hydrogen-passivated Si(100)-2×1 surface with a single H on every dimer atom, surface Si atom (bonded to H and 2 Si, and to O of the adsorbate; 0.1 Å above the adsorbate-free surface's top heavy atom) beside reacted acetic acid (inserted into a surface Si-Si bond), adsorption density 0.85 nm⁻² by r²SCAN+rVV10 (remark: other products may be lower) => d(Si–H) 1.49 Å, lower end of the Si–Si bond-length range 2.34 Å, upper end of the Si–Si bond-length range 2.37 Å, substrate–adsorbate bond distance d(Si–O) 1.66 Å